| compound | symmetry | case | experiment | theory | result |
|---|---|---|---|---|---|
| Ba2(NH2)2S | C2/m | - | - | r²SCAN | E$_f$ -0.99 eV per atom |
| PbCuO$_2$Br | Cmcm | - | - | r2SCANh | calculated E$_{gap}$ 1.47 eV |
| ZrH$_3$ | Pm$\bar{3}$n | - | - | the learned potential PET-MAD, at its own relaxed structure and not DFT's | volume of the structure optimised with an ML potential alone 6.86 A^3/atom; MLIP formation energy of the MLIP-relaxed structure -0.494 eV per atom; energy above hull (E$_{hull}$) from relaxation with only a machine learning interatomic potential 45 meV atom⁻¹ |
| LuOs$_3$B$_2$ | P6/mmm | - | - | PBE | density ρ 15.96 g/cm³; energy relative to the most stable decomposition products 92 meV atom⁻¹; crystal binding energy relative to isolated atoms 7.30 eV per atom; N(E$_F$) 0.46 per eV per atom |
| CsK$_2$VS$_4$ | P$\bar{4}$ | - | - | HSE06 | calculated minimum direct band gap 2.63 eV |
| MoCrCo2B6 | Amm2 | no spin | - | PBE | G-modulus 171 GPa; Young's modulus 431 GPa |
| NdCuS2 | P21/c | - | - | PBE | density ρ 5.61 g/cm³; energy relative to the most stable decomposition products -30 meV atom⁻¹ |
| BiTaO$_4$ | I4$_1$/a | - | BiTaO4 (phase not stated): band gap 2.7 eV | HSE06 | calculated E$_{gap}$ 4.62 eV |
| Sr$_2$La$_2$MoO$_8$ | C2/m | - | - | HSE06 | calculated E$_{gap}$ 3.79 eV |
| BaIr$_2$Sn$_2$ | I4/mmm | NM calculation | - | r²SCAN | G-modulus 44 GPa; Young's modulus 111 GPa |
| Ti$_3$Sn | Pm$\bar{3}$n | NM calculation | - | r²SCAN | G-modulus 33 GPa; Young's modulus 90 GPa |
| Fe$_5$(OH)$_3$F$_7$ | P1 | - | - | r2SCAN+U | calculated E$_{gap}$ 2.49 eV |
| CaTcO3 | Pnma | - | - | PBE | largest site-resolved magnetic moment 1.33 μB; J$_s$ 0.00 T; E(lowest non-FM order) − E(FM) -245 meV per magnetic atom |
| MnO$_2$ | I4$_1$/amd | - | MnO2 (pyrolusite, P42/mnm): density 5.233 g/cm³ (298 K, X-ray cell volume) | r2SCAN+U | density ρ 4.71 g/cm³; energy relative to the most stable decomposition products 96 meV atom⁻¹ |
| Sm12Sc14Pt7 | Fm-3 | - | - | r²SCAN | density ρ 7.70 g/cm³; N(E$_F$) 0.80 per eV per atom |
| LaCBr | C2/m | - | - | r2SCAN+rVV10 | density ρ 5.07 g/cm³; energy relative to the most stable decomposition products 24 meV atom⁻¹; crystal binding energy relative to isolated atoms 5.79 eV per atom; N(E$_F$) 0.38 per eV per atom |